Simulation summary

compound & case & theory & remark & principal ⁵⁷Fe hyperfine value (smallest in size) [MHz] & principal ⁵⁷Fe hyperfine value (middle in size) [MHz] & principal ⁵⁷Fe hyperfine value (largest in size) [MHz] & core-polarization part of the isotropic ⁵⁷Fe hyperfine coupling [MHz] \\
\hline
hexagonal gallium nitride & In–Fe defect pair ($\mathrm{In_{Ga}}$–$\mathrm{Fe_{Ga}}$), charge 0, spin 5/2, about Cs symmetry, nucleus: Fe with 4 N at 1.95 to 1.98 Å, part of the defect and with the most spin & HSE06 & transition-metal guests' couplings missed their lab check; the orbital term is left out, and may be large & -15.3 & -15.4 & -15.6 & -27.3 \\